Simulation summary

compound; space group; case; theory; remark; result
VGeSb (100) surface; No. 129; 5.4 Å film; LDA; doubtful: the run may have ended in a false, metastable or unconverged electronic or spin state; net magnetization 0.00 μB per atom
barium lanthanum niobium oxide (Ba2LaNbO6); No. 14; -; GAM; -; "computed width of the largest electronic gap close to EF 3.205 eV; computed HOMO-LUMO gap 3.205 eV"